- SnPBr (P4$_1$): PBEsol bulk modulus 23 GPa